Formula, Space group, Case, Functional, ΔE_sub [eV]
trigonal TaSi4C5, "P3m1, no. 156", "antimony at the tantalum position, on 1 of 4 sublattice sites", HSE06 hybrid DFT, 3.32